PET-OMAD-S (machine-learned potential) predicts that ScZr2Zn [I-4m2, tetragonal] has a formation energy of -0.11 eV per atom.
r2SCAN+D3(BJ)-ATM gives BaSr3Pd [I4mm, tetragonal] a formation energy of -0.28 eV per atom.